First-principles data

Crystal, System, Theory, Remark, Result
amorphous InGaZnO4 of low density (4.75 g/cm³), "In atom (with a share of the trapped electrons; neighbours O at 2.08, 2.19 and 2.24 Å; nearest metal Zn at 2.59 Å; 1.79 Å from the defect) at an O vacancy (charge 0; the missing O was bonded to 2 In and 1 Zn; nearest metals In at 1.8 Å, Zn at 2.2 Å, In at 2.5 Å, Ga at 3.3 Å and In at 3.6 Å)", HSE06 on r2SCAN geometries, "such values missed their lab check, which had only other elements; a learned potential made the glass; includes a lasting rearrangement of the glass", quadrupole coupling C_Q of ¹¹⁵In -362 MHz; field-gradient asymmetry η 0.63
NH4⁺-assisted cleavage by F⁻ of the Si–O bond in a Si(OH)F2-OSiH3 cluster representing SiO2 in water, "3 further explicit waters, etchant at 1 mol/L, its parts already together, associative path", r2SCAN-D4/SMD//B3LYP-D4, this method missed its lab check; the change with temperature is unreliable, "log10 of the Eyring rate per bond in s⁻¹ (80 °C, 1 mol/L of preassociated etchant) 5.8"
a-Si3N4 with 4.3 NH2/nm² and 4.3 NH/nm², "reaction [C2H3O2]* + Hf(NEtMe)4 → NEtMe* + [C2H3O2]Hf(NEtMe)3 (Hf(NEtMe)4 = tetrakis(ethylmethylamido)hafnium) at a full inhibitor layer of acetic acid (bound by AcOH + NH2* → C2H3O2* + NH3; 4.3 per nm²), 1.16 nm² cell", HSE06-D3(BJ)//r2SCAN+rVV10, "not checked against measurements; crowded by its periodic images; from a constrained structure, not a true saddle; its edge-sharing tetrahedra may be unusually reactive; one patch of a glass that a learned potential made; the slab has a lower form", activation barrier (from the adsorbed state) 2.89 eV
the gas-phase dissociative electron attachment e⁻ + SOBr2 → SBr2⁻ + O, -, B2GP-PLYP-D3(BJ)//ωB97X-D3(BJ), not checked against measurements, thermochemical threshold energy at 0 K 1.92 eV